First-principles data

| formula | space group | functional | result |
|---|---|---|---|
| ScTi2ZnN | P4/mmm | r²SCAN | unscreened plasma energy of free electrons 3.01 eV; least unscreened plasma energy over polarisations 2.42 eV; lowest plasmon 14.83 eV; sunlight absorbed by an opaque piece 49 %; daylight through a 10 nm film 22 %; width of hyperbolic range 0.00 eV |
| NiRh₄CuAl₂ | No. 123 | r²SCAN | unscreened plasma energy of free electrons 4.87 eV; least unscreened plasma energy over polarisations 4.80 eV; lowest plasmon 19.22 eV; plasmonic quality −ε1/ε2 at 633 nm 0.08; sunlight absorbed by an opaque piece 39 %; daylight through a 10 nm film 20 % |